At the DFT (r2SCAN) level, a self-trapped hole (STH) in monoclinic SrP3 in #12 (remark: no self-trapped carrier was found) shows a trapping energy of 0.00 eV.

According to DFT (r2SCAN), a self-trapped hole (STH) in rhombohedral YBiO3 in #161 has a trapping energy of 0.54 eV, a level energy relative to the VBM (E − E_VBM) of 1.37 eV, a structural distortion energy ΔE_dist of 0.83 eV and an activation energy for hopping of 0.25 eV.

According to DFT (r2SCAN), a self-trapped hole (STH) in cubic ZnSc2S4 in #227 (remark: no self-trapped carrier was found) has a trapping energy of 0.00 eV.

At the DFT (r2SCAN) level, a self-localized electron in monoclinic Ca2B6O11 in #14 shows a trapping energy of 1.54 eV, an energy level below the conduction band minimum of 4.08 eV and a structural distortion energy ΔE_dist of 2.54 eV.

At the DFT (r2SCAN) level, a self-localized electron in β-Ca3N2 (remark: no self-trapped carrier was found) shows a trapping energy of 0.00 eV.

According to DFT (r2SCAN), a self-localized electron in triclinic SrWON2 in #1 (remark: no self-trapped carrier was found) has a trapping energy of 0.00 eV.

According to r²SCAN+rVV10, a self-localized electron in triclinic RbSb2Po4 in #2 (remark: no self-trapped carrier was found) has a trapping energy of 0.00 eV.

According to r²SCAN+rVV10, a self-trapped hole (STH) in tetragonal Ag2HgI4 in #111 (remark: no self-trapped carrier was found) has a trapping energy of 0.00 eV.

At the DFT (r2SCAN) level, a self-trapped hole (STH) in monoclinic Cu2CdGeTe2S2 in #5 (remark: no self-trapped carrier was found) shows a trapping energy of 0.00 eV.

According to DFT (r2SCAN), a self-trapped hole (STH) in cubic Mg6TiO8 in #225 has a trapping energy of 0.58 eV, a level energy relative to the VBM (E − E_VBM) of 1.93 eV, a structural distortion energy ΔE_dist of 1.35 eV and an activation energy for hopping of 0.17 eV.

According to DFT (r2SCAN), a self-localized electron in monoclinic Lu2WO6 in #13 has a trapping energy of 0.65 eV, an energy level below the conduction band minimum of 1.56 eV, a structural distortion energy ΔE_dist of 0.91 eV and an activation energy for hopping of 0.28 eV.

At the DFT (r2SCAN) level, a self-trapped electron in Mo2O4(P2O7) in Pnma shows a trapping energy of 0.78 eV, an energy level below the conduction band minimum of 1.78 eV, a structural distortion energy ΔE_dist of 1.00 eV and an activation energy for hopping of 0.37 eV.